| Crystal | Symmetry | System | Theory | Remark | Result |
|---|---|---|---|---|---|
| anatase TiO<sub>2</sub> (I41/amd) doped with Ce on 6.25% of the Ti sites (1.8×10²¹ cm⁻³) | - | ordered array of charge-neutral dopants, undoped r2SCAN cell parameters, dopant point group -42m | r2SCAN | not checked against measurements | interatomic distance from Ce averaged over its first nearest neighbors (1NN) 2.150 Å; shortest distance from Ce to an atom in its first coordination shell 2.108 Å; maximum nearest-neighbour distance of Ce 2.233 Å; displacement Δr of Ce relative to the host lattice site 0.00 Å; average nearest-neighbor distance of the replaced atom in the undoped crystal 1.951 Å |
| bare monoclinic HfO2(-111) | - | recoil ejection of O from the surface, kick along the outward normal to the O atom, which has 4 O-Hf bonds to the surface and lies 1.94 Å below the highest atom, 1.31 nm² cell at 0 K, one trajectory after a recoil of 13.7 eV | r2SCAN molecular dynamics | - | O height change z(4.26 fs) − z(0) 0.54 Å; O height change z(8.87 fs) − z(0) 1.07 Å; O height change z(13.15 fs) − z(0) 1.52 Å; O height change z(19.19 fs) − z(0) 2.05 Å; O height change z(26.17 fs) − z(0) 2.58 Å; O height change z(32.69 fs) − z(0) 3.01 Å |
| H interstitial in amorphous In-Hf-Zn-O (In:Hf:Zn = 3:1:2) | - | +1 charge state, Zn–OH–In hydroxyl, d(Zn–O) = 1.95 Å, d(In–O) = 2.13 Å, d(H···O) = 1.77 Å to the next O | r2SCAN | a learned potential made the glass; this method's wavenumbers just missed their lab check | ω(O-H), harmonic stretch 3279 cm^-1; O-H bond length 0.986 Å; Bader charge of H 0.61 e |
| zinc-blende GaAs | F-43m | Ta on Ga's site, charge +1, spin 1/2, about D2d symmetry, nucleus: Ta with 4 As at 2.50 Å, part of the defect and with the most spin | r2SCAN on HSE06 geometries | transition-metal guests' couplings missed their lab check; the orbital term is left out, and may be large; the isotropic part lacks core polarization; in a test radical the isotropic part was over 25% off the all-electron value | dipolar hyperfine coupling constant of ¹⁸¹Ta (T in A∥ = a<sub>iso</sub> + 2T) -35.8 MHz |
| amorphous In-Zn oxide (In:Zn = 1:2) | - | O atom (neighbours Zn at 1.93 Å (which has 4 O), Zn at 1.93 Å (4 O), Zn at 1.94 Å (4 O), In at 2.22 Å (6 O)), defect-free, quenched sample 3, 1 eV broadening, energy scale calibrated to ZnO's measured peak | r2SCAN with half a core hole | such values missed their lab check; a learned potential made the glass | E<sub>onset</sub> (O K-edge, σ = 0.25 Mb) 531.91 eV; spectral centroid E<sub>c</sub> of the oxygen K-edge absorption in the range 528 to 548 eV 539.12 eV; energy of the 1st of 3 peaks in the oxygen K-edge X-ray absorption spectrum 535.6 eV; O K-edge absorption peak energy (2nd of 3 peaks) 539.2 eV; energy of the 3rd of 3 peaks in the O K-edge XAS spectrum 543.5 eV |
| reaction AlCpI2* → AlCpI* + I* on Al-terminated NiAl(100) | - | - | harmonic transition-state theory on RPBE//rev-vdW-DF2 | - | log10 of the reaction probability per gas-surface collision at 300 °C 0.0 |
| indium gallium oxide (amorphous, 1 In per 2 Ga) | - | O atom (bonded to 1 In and 2 Ga; 3.72 Å from the defect) at interstitial H (charge +1; as a hydroxyl; nearest metals Ga at 2.3 Å, In at 2.6 Å, In at 2.6 Å, Ga at 2.7 Å and Ga at 2.7 Å) | r2SCAN | not checked against measurements; a learned potential made the glass; without the cell's charged background, about 0.2 eV higher per unit of positive charge; with the core hole its sign may differ | O 1s binding energy shift in the initial-state approximation, relative to the O mean in the pristine film 0.20 eV; initial-state O 1s core-level binding energy shift relative to the same atom in the defect-free structure 0.31 eV |
| gas-phase dissociation NbF5(NMe3) → NbF5 + NMe3 | - | - | B2GP-PLYP-D3(BJ)//ωB97X-D3(BJ) | not checked against measurements | bond strength (BDE, 0 K) 1.40 eV |
| NiCl<sub>2</sub> on Si-precovered (13.4 nm⁻²) Ni-terminated δ-Ni<sub>2</sub>Si(100), b<a<c | - | supercell area of 1.05 nm² | rev-vdW-DF2 | the surface itself rearranges; it may split as it lands | adsorbate net charge from Bader charge analysis -1.47 e; work function change upon adsorption, ΔΦ 0.11 eV; ω<sub>max</sub> of the adsorbate (harmonic) 293 cm^-1 |
| anatase TiO2 | I41/amd | vanadium (V, which isn't a vacancy) on Ti's site, charge -1, spin 1, about C2v symmetry, nucleus: O with 3 Ti at 1.90 to 2.01 Å, 4.28 Å from the atom with the most spin, mean of 2 alike | HSE06 | - | smallest-magnitude principal value of the ¹⁷O hyperfine tensor -0.33 MHz; ¹⁷O HFC principal value A<sub>ii</sub> (second largest in magnitude) -0.57 MHz; principal component of A(¹⁷O) with the largest absolute value -0.78 MHz; core spin-polarisation contribution to A<sub>iso</sub>(¹⁷O) 0.01 MHz |
| (101) surface of α-cristobalite SiO<sub>2</sub> with a single-silanol density of 4.9 nm⁻² | - | O atom (in C10H10O3Y; bonded to O and C; one of 2 alike) of the adsorbed product of the step O-Y(C5H5)2* + O3 → O-Y(C5H5)(C5H5O3)* (earlier: YCp3 binds at O-H and loses Cp as CpH), areal coverage of 0.61 per square nanometer | r2SCAN+rVV10 | the product may have lower forms | internuclear distance of the oxygen-oxygen bond 1.43 Å; r(O-C) 1.45 Å; Δz above the uppermost heavy atom of the adsorbate-free surface 1.4 Å |
| ZnSe (F-43m) with 6.25% of the Se atoms replaced by P (1.4×10²¹ cm⁻³) | - | periodically doped with neutral impurities, r2SCAN cell parameters from before doping, excluding SOC | HSE06 on r2SCAN geometries | not checked against measurements | E<sub>VBM</sub> − E<sub>F</sub> 0.191 eV; E<sub>C</sub> − E<sub>F</sub> 2.491 eV |